With r²SCAN, we obtain for UPd₂Sn₂ (space group #139) an E_f of -0.5 eV per atom.
Calculations on Al₇N₃As₃Sb (space group #44) with r²SCAN yield a V/N of 17 Å³ per atom.
Calculations on V₄GaGe (space group #123) with GGA-PBEsol yield an E_f of -0.3 eV per atom.
Calculations on HgZn₄S₂Te₃ (space group #8) (-0.75% biaxial strain parallel to (001)) with GGA-PBEsol yield a V/N of 25 Å³ per atom.
Calculations on IrRu (space group #164) with GGA-PBEsol yield a density of states N(E) averaged over approximately EF ± 0.2 eV of 0.957 states/eV per atom, a Voigt–Reuss–Hill shear modulus of 174.6 GPa, an E_VRH of 452.3 GPa, a C11 of 653.8 GPa, a C12 of 220.2 GPa and a C13 of 216.1 GPa.
With GGA-PBEsol, we obtain for ZnSnBi₂ (space group #59) a V/N of 27 Å³ per atom.
Calculations on C₈H₄N₂ (space group #14) with HSE06+BSE yield an Eb (lowest direct exciton) of 1.394 eV, a lowest bright exciton energy of 2.955 eV and a refractive index at 589 nm including excitonic effects of 1.943.
With GGA-PBEsol, we obtain for Sr₂Cu₂MgO₂Se₂ (space group #139) (at p = 8 GPa) a hole conductivity effective mass (directional harmonic mean) of 0.494 m₀.
Calculations on Sc₅BiSe₄ (space group #71) (+0.5% biaxial strain parallel to (001)) with r²SCAN yield a unit-cell edge length a of 3.963 Å, a lattice parameter b of 5.628 Å, a cell length c of 19.60 Å, a ρ of 5.695 g/cm3, a mean distance to the closest neighbouring atom of 2.742 Å and a min. Bi–1NN distance of 2.814 Å.
With GGA-PBEsol, we obtain for CdI₃ (space group #5) (remark: doubtful: two programs disagree under PBEsol) a k at 589 nm of 0.330.
With r²SCAN, we obtain for Hf₂TiSiC₄ (space group #156) (P3m1-type order, 10% pairs of dissimilar atoms) a calculated VBM–CBM gap of 1.1 eV.
With r2SCAN+D3(BJ), we obtain for Hf2O3 (space group C2/m) a density of states N(E) averaged over approximately EF ± 0.2 eV of 0.322 states/eV per atom.
With GGA-PBEsol, we obtain for CoPTe (space group #198) a V/N of 16 Å³ per atom.
Calculations on C₄H₉Sb₇ (space group #11) with rVV10 (remark: doubtful: the cells may differ in a second way, such as a distortion that only some of them made, so their differences needn't come from the stated change) yield a density of states N(E) averaged over approximately EF ± 0.4 eV of 0.156 states/eV per atom.
Calculations on In₂Ga₅PAs₆ (space group #160) with GGA-PBEsol yield an E_f of -0.3 eV per atom.
Calculations on Ta7Cr (space group I4/mmm) (on the lattice of V7Cr) with r²SCAN yield a bulk modulus B of 525 GPa.
With PET-OMat-S+D3(BJ) (machine-learned potential), we obtain for Ga₃Al₂P₄As (space group #160) a V/N of 21 Å³ per atom.
Calculations on Ti5Co6Cu (space group Immm) (+1.5% uniaxial strain along [001]) with MACE-MPA-0 (machine-learned potential) yield an elastic strain energy of 1.245 meV/atom and a longitudinal stress in uniaxial tension (+) or compression (−) of 2.123 GPa.
With GGA-PBEsol, we obtain for CrNi₃S₄ (space group #215) a minimum optical phonon frequency ω_min at the Γ point (imaginary modes negative) of 101.2 cm⁻¹.
With r²SCAN, we obtain for ZnGaNO (space group Pca21) (-3% uniaxial strain along [100]) a hole conductivity effective mass (directional harmonic mean) of 0.505 m₀, an elastic strain energy of 6.766 meV/atom and a longitudinal stress in uniaxial tension (+) or compression (−) of -6.065 GPa.
Calculations on TaNi₄Al₅ (space group #123) (+1% biaxial strain parallel to (001)) with r²SCAN yield a V/N of 13 Å³ per atom.
Calculations on PdGe (space group Cmcm) with LAK (remark: doubtful) yield an avg. Fermi velocity vF of 8.151 10⁵ m/s.
Calculations on IrCo₄Al₂ (space group #160) with MACE-MPA-0 (machine-learned potential) (remark: without LO-TO splitting) yield a highest-frequency Γ mode without LO–TO splitting of 306 cm⁻¹.
With GGA-PBEsol, we obtain for KRuBi₂O₆ (space group #146) (-1.2% biaxial strain parallel to (0001)) a unit-cell edge length a of 5.697 Å, a cell length c of 15.88 Å, a ρ of 7.300 g/cm3, a mean distance to the closest neighbouring atom of 2.076 Å, a min. Bi–1NN distance of 2.207 Å and a d_max from Bi to its first coordination shell of 2.466 Å.